{"formula": "NbTi2Si2C5", "sg": "P3m1", "case": "germanium substitutional on carbon (next to 3 Si and 1 Ti), 1 of 15 replaced", "xc": "r2SCAN+rVV10", "average DOS within approximately ±0.4 eV of the Fermi level [states/eV per atom]": 0.296}
{"formula": "HfPt3Pd4", "sg": "Immm", "xc": "DFT-HSE06", "remark": "doubtful: it includes the strain energy of another functional's geometry", "heat of formation [eV/atom]": -0.67}
{"formula": "NbS", "sg": "P-6m2", "case": "selenium substitutional on sulfur, dopant: Se, 5.56%", "xc": "r2SCAN+SOC", "average DOS within approximately ±0.4 eV of the Fermi level [states/eV per atom]": 0.583}
{"formula": "Sc5Pt4Ga", "sg": "P4/mmm", "xc": "N12", "average DOS within approximately ±0.4 eV of the Fermi level [states/eV per atom]": 0.653}
{"formula": "Pt3AgCu4", "sg": "Pmm2", "xc": "DFT-HSE06", "heat of formation [eV/atom]": -0.12}
{"formula": "In3GaAl4Sb7As", "sg": "Pm", "xc": "GW (G₀W₀@r2SCAN)", "theoretical bandgap [eV]": 0.77}
{"formula": "(010)-oriented FeCoPt2 surface", "sg": "Cm", "case": "8.0-Å-thick slab", "xc": "vdW-DF-cx", "work function Φ [eV]": 4.60}
{"formula": "CoNi3", "sg": "P-6m2", "case": "(11-20) surface, 4.9 Å film", "xc": "DFT-PBEsol", "work function Φ [eV]": 4.55}